First-principles data

Within DFT (PBEsol), Cs2SbF6 (space group Fm-3m) is found to have a speed of sound (longitudinal, polycrystalline) of 2.211 km s⁻¹, an isotropic aggregate VS of 1.104 km s⁻¹ and an elastic-constant Debye temperature TD of 132.4 K. Al₃N₂As (space group Cmc2₁) (+2.25% equibiaxial strain in (001)) was studied in DFT-LDA, where its me* equals 0.33 m₀.